DFT results

When the 13 non-hydroxyl O atoms (those within 4 Å of the defect) at interstitial H (charge -1; as a hydroxyl; nearest metals Ga at 2.4 Å, Ga at 2.4 Å, Zn at 2.5 Å, In at 3.1 Å and In at 3.2 Å) in a-InGaZnO4 (cooling rate 3 K/ps) is calculated with r²SCAN (remark: not checked against measurements; a learned potential made the glass; metals trap two of the electrons, and in HSE06 such forms are almost never as stable as charge +1; includes a lasting rearrangement of the glass; without the cell's charged background, about 0.2 eV higher per unit of positive charge), the mean O 1s binding energy shift in the initial-state approximation, relative to the same atoms without the defect is -0.06 eV.
When the 15 non-hydroxyl O atoms (those within 4 Å of the defect) at interstitial H (charge +1; as a hydroxyl; nearest metals Ga at 2.4 Å, Ga at 2.6 Å, Ga at 2.6 Å, Ga at 2.8 Å and Ga at 3.4 Å) in amorphous Ga-Zn-O with Ga:Zn = 5:1 is calculated with r²SCAN (remark: not checked against measurements; a learned potential made the glass; includes a lasting rearrangement of the glass; without the cell's charged background, about 0.2 eV higher per unit of positive charge), the mean O 1s binding energy shift in the initial-state approximation, relative to the same atoms without the defect is 0.23 eV.
When the 10 O atoms (those within 4 Å of the defect) at an O vacancy (charge 0; the missing O was bonded to 2 Ga and 2 Zn; nearest metals Ga at 1.4 Å, Ga at 1.6 Å, Zn at 2.1 Å, Zn at 2.6 Å and Ga at 3.4 Å) in amorphous Ga-Zn-O with Ga:Zn = 2:1 is calculated with r²SCAN (remark: not checked against measurements; a learned potential made the glass), the mean O 1s binding energy shift in the initial-state approximation, relative to the same atoms without the defect is -0.10 eV.
When the 10 non-hydroxyl O atoms (those within 4 Å of the defect) at interstitial H (charge -1; as a hydroxyl; nearest metals Ga at 2.4 Å, Ga at 2.7 Å, Ga at 3.6 Å, Ga at 3.7 Å and Ga at 3.7 Å) in amorphous Ga2O3 is calculated with r²SCAN (remark: not checked against measurements; a learned potential made the glass; metals trap two of the electrons, and in HSE06 such forms are almost never as stable as charge +1; without the cell's charged background, about 0.2 eV higher per unit of positive charge), the mean O 1s binding energy shift in the initial-state approximation, relative to the same atoms without the defect is -0.05 eV.
When the 12 O atoms (those within 4 Å of the defect) at interstitial H (charge -1; as H on metal; nearest metals Zn at 1.6 Å, Zn at 1.7 Å, In at 3.0 Å, Zn at 3.3 Å and In at 3.4 Å) in amorphous In-Zn-O with In:Zn = 2:1 is calculated with r²SCAN (remark: not checked against measurements; a learned potential made the glass; usually not the lowest form at this charge; without the cell's charged background, about 0.2 eV higher per unit of positive charge), the mean O 1s binding energy shift in the initial-state approximation, relative to the same atoms without the defect is 0.01 eV.
When the 99 O atoms in amorphous mixed oxide of indium, gallium and zinc in the atomic proportions 2:1:1 (defect-free, quenched sample 1) is calculated with r²SCAN (remark: not checked against measurements; a learned potential made the glass), the mean initial-state O 1s core-level shift (CLS) of the 6 sites with 3 In and 1 Ga nearest neighbours, relative to the mean binding energy of all O sites is 0.22 eV, the mean initial-state O 1s core-level shift (CLS) of the 6 sites with 3 In and 1 Zn nearest neighbours, relative to the mean binding energy of all O sites is 0.27 eV, the O 1s XPS binding energy shift from the all-O average (initial-state approximation, mean of the 3 sites coordinated to 4 In) is 0.06 eV, the mean initial-state O 1s core-level shift (CLS) of the 4 sites with 1 In and 2 Ga nearest neighbours, relative to the mean binding energy of all O sites is 0.09 eV, the mean initial-state O 1s BE of the 15 atoms with a first shell of 1 In, 1 Ga and 1 Zn minus that of all O atoms is -0.14 eV and the mean initial-state O 1s BE of the 4 atoms with a first shell of 1 In, 1 Ga and 2 Zn minus that of all O atoms is 0.15 eV.
When the 10 non-hydroxyl O atoms (those within 4 Å of the defect) at interstitial H (charge -1; as a hydroxyl; nearest metals Zn at 2.4 Å, In at 2.6 Å, In at 2.8 Å, In at 2.9 Å and In at 3.1 Å) in amorphous mixed oxide of indium, gallium and zinc in the atomic proportions 5:1:6 is calculated with r²SCAN (remark: not checked against measurements; a learned potential made the glass; metals trap two of the electrons, and in HSE06 such forms are almost never as stable as charge +1; includes a lasting rearrangement of the glass; without the cell's charged background, about 0.2 eV higher per unit of positive charge), the mean O 1s binding energy shift in the initial-state approximation, relative to the same atoms without the defect is -0.15 eV.
We ran PBEsol on r²SCAN geometries on the model's 12 O atoms bonded to two Al and one Ta in the amorphous Al2O3 in a stack of amorphous Al2O3 between TaN(001) electrodes with 4.8 more O per nm² (remark: atoms' shifts narrowly missed their lab check; one small model of the interface; the stack has a lower, rebuilt form; the shift's zero is unsure by a few tenths of an eV) and found that its site-averaged initial-state O 1s XPS shift relative to the mean line 3 to 5.5 Å away from the metal in amorphous Al2O3 is 0.10 eV, its minimum initial-state O 1s core-level shift relative to the mean line in amorphous Al2O3 3 to 5.5 Å from the metal is -0.23 eV and its maximum O 1s initial-state CLS with respect to the average line position 3–5.5 Å from the metal in a-Al2O3 is 0.41 eV.
When the 12 non-hydroxyl O atoms (those within 4 Å of the defect) at interstitial H (charge +1; as a hydroxyl; nearest metals In at 2.4 Å, In at 2.6 Å, Ga at 2.6 Å, Ga at 2.6 Å and Zn at 2.7 Å) in amorphous In-Ga-Zn oxide (In:Ga:Zn = 3:2:1) is calculated with r²SCAN (remark: not checked against measurements; a learned potential made the glass; without the cell's charged background, about 0.2 eV higher per unit of positive charge), the mean O 1s binding energy shift in the initial-state approximation, relative to the same atoms without the defect is 0.14 eV.
When the 13 non-hydroxyl O atoms (those within 4 Å of the defect) at interstitial H (charge -1; as a hydroxyl; nearest metals Zn at 2.5 Å, Zn at 2.6 Å, In at 2.7 Å, In at 2.9 Å and Zn at 2.9 Å) in amorphous mixed oxide of indium, gallium and zinc in the atomic proportions 2:1:3 is calculated with r²SCAN (remark: not checked against measurements; a learned potential made the glass; it may ionize in a larger cell; metals trap two of the electrons, and in HSE06 such forms are almost never as stable as charge +1; without the cell's charged background, about 0.2 eV higher per unit of positive charge), the mean O 1s binding energy shift in the initial-state approximation, relative to the same atoms without the defect is -0.12 eV.